With PBEsol, we obtain for Ba2PtGa in R3m an E_form of -0.64 eV per atom. With HSE12, we obtain for the (010) surface of AlCu in P21/m (6.0 Å film) (remark: doubtful: it includes the strain energy of another functional's geometry) a surface energy σ of 1.32 J/m^2. Calculations on FeCoPd4Ni5 in Cm with HSE06 yield a calculated band gap of 0.00 eV. Calculations on Mn substituting for In in α′-Ag3In in Pm-3m (1 in 8) with r2SCAN yield an electronic density of states near the Fermi level (within about 0.4 eV) of 0.304 states/eV per atom, a near-E_F spin polarization of -4.74 %, a total magnetization of the cell of 4.481 Bohr magnetons and a maximum spin magnetic moment on a single atom of 4.501 Bohr magnetons. With r2SCAN, we obtain for Zn on the Pd site (site 1 of 4) in tetragonal TaPd9Sb2 in P4/mmm (11.1% Zn doping) an a of 4.048 Å, a c-axis lattice parameter of 11.82 Å, an average nearest-neighbor distance at the 12-coordinate dopant site of 2.730 Å and a ΔV/V (per-atom volumes) of 0.896 %. Calculations on the (010) surface of monoclinic HgTl2SnI4 in C2/m (film 9.3 angstroms in thickness) with HSE06 yield an electron affinity (EA) of 3.06 eV. Calculations on a (010)-oriented slab of La2OS2 (around 8 Å in thickness, indices relative to the ordered structure's axes, outermost S exchanged for Se) with HSE06 yield a calculated band gap of 2.51 eV. Calculations on Mg on the In site (site 2 of 2) in triclinic In2Ga6AsSb7 in P1 (on 1 of 6 sublattice sites) with PET-MAD-S 1.6 (machine-learned potential) yield a substitutional energy of -0.08 eV. With HSE06, we obtain for the (001) surface of FePdSb4 in P21/c (12.8 Å film) (remark: doubtful: it includes the strain energy of another functional's geometry) a surface energy σ of 0.51 J/m^2. Calculations on the (010) surface of orthorhombic AgInTe2 in Pna21 (film 13.6 angstroms in thickness) with TASK yield a calculated band gap of 1.65 eV. Experimentally, bulk AgInTe2 (chalcopyrite, I-42d) has a band gap of 0.96 eV. With LDA, we obtain for the (10-10) surface of Bi2AsTe in R-3m (7.8 Å film) (remark: doubtful) an electronic density of states near the Fermi level (within about 0.2 eV) of 0.514 states/eV per atom. Calculations on trigonal LuPdAl in P31m with r2SCAN+rVV10 yield an electronic density of states near the Fermi level (within about 0.4 eV) of 0.578 states/eV per atom. With HSE06, we obtain for a neutral vacant In site (7-fold site) in cubic Ni3In7 in Im-3m (Ni-rich environment, 40 atoms per supercell) (remark: doubtful: it includes the strain energy of another functional's geometry) a ΔE_f of 0.95 eV. With BEEF-vdW, we obtain for Cu on the Ca site in rhombohedral Ca3UO6 in R-3 (on 1 of 12 sublattice sites) a total magnetization of the cell of 1 Bohr magnetons and a maximum spin magnetic moment on a single atom of 0.539 Bohr magnetons. Calculations on Si on the Ge site in tetragonal MnGaGe in P4/nmm (on 1 of 8 sublattice sites) with r2SCAN (remark: doubtful: the cells may be in different spin or electronic states, so their differences needn't come from the stated change) yield an electronic density of states near the Fermi level (within about 0.4 eV) of 0.418 states/eV per atom, a near-E_F spin polarization of 20.86 %, a total magnetization of the cell of 19.66 Bohr magnetons and a maximum spin magnetic moment on a single atom of 2.857 Bohr magnetons. With r2SCAN, we obtain for monoclinic HfScZr6Sb4P4 in Cm an electronic density of states near the Fermi level (within about 0.4 eV) of 0.367 states/eV per atom and a ΔH_mix relative to HfZr3Sb2P2 (P3m1) and ScZr3Sb2P2 (P3m1) of -2.853 meV/atom. Calculations on the (11-20) surface of trigonal Hf2Ni4ZnAl in P-3m1 (film 10.1 angstroms in thickness) with GAM yield a calculated band gap of 0.00 eV. Calculations on triclinic Mo5WFe2S8 in P1 with HSE06 yield a net magnetization of 0.50 μB per atom. With HISS, we obtain for Ru on the Pt site in 1T-PtS2 in P-3m1 (on 1 of 9 sublattice sites) (remark: doubtful: the moment doesn't fit the electron count, so bands are partly filled on this k-mesh) a calculated maximum gap around the Fermi energy of 0.736 eV, a calculated occupied-unoccupied gap of 0.000 eV, a total magnetization of the cell of 1 Bohr magnetons and a maximum spin magnetic moment on a single atom of 0.749 Bohr magnetons. Experiment gives undoped PtS2 (P-3m1) a band gap of 0.95 eV (layer-type structure). With HSE06, we obtain for tetragonal Ba5Ag in P4/mmm (remark: doubtful: it includes the strain energy of another functional's geometry) an E_form of -0.05 eV per atom. With r2SCAN, we obtain for Ir on the vanadium site in zircon-type LuVO4 in I41/amd (on 1 of 6 sublattice sites) an a of 7.024 Å, a c-axis lattice parameter of 6.281 Å, an average nearest-neighbor distance at the 4-coordinate dopant site of 1.838 Å and a ΔV/V (per-atom volumes) of 1.308 %. Calculations on cubic MnIr3 in Pm-3m with PBEsol yield an a of 3.773 Å. Calculations on Ag on the Ir site (8-fold site) in tetragonal Ti2FeIr2PdAl2 in P-4m2 (on 1 of 8 sublattice sites) with r2SCAN yield an a of 4.273 Å, a c-axis lattice parameter of 6.193 Å, an average nearest-neighbor distance at the 8-coordinate dopant site of 2.654 Å and a ΔV/V (per-atom volumes) of 1.031 %. With PBEsol, we obtain for Lu3NiGa2Ge3 in P-62m an electronic density of states near the Fermi level (within about 0.4 eV) of 0.450 states/eV per atom.